## Cs2AgBiBr6 [Fm-3m], at 1.5 GPa
r2SCAN+D3(BJ) results
average electron effective mass: 0.29 m0